{"compound": "Sr2CaCu9", "space_group": "R-3m, rhombohedral", "method": "DFT-r2SCAN", "perceptual lightness L*": 81, "colour parameter a*": 4, "CIELAB b*": 5, "C*ab": 6}
{"compound": "Hf5AlPb2", "space_group": "I4/mcm", "method": "DFT-r2SCAN", "reflectance trough wavelength [nm]": 530, "dip reflectance [%]": 42}
{"compound": "NbRh2Pd2", "space_group": "Cmcm, orthorhombic", "method": "DFT-r2SCAN", "volume [Å³/atom]": 15}
{"compound": "CsSbF4", "space_group": "Pbam, orthorhombic", "method": "DFT-r2SCAN", "nearest-neighbour bond length d(Sb–F) [Å]": 1.94, "nearest-neighbour bond length d(Cs–F) [Å]": 3.03}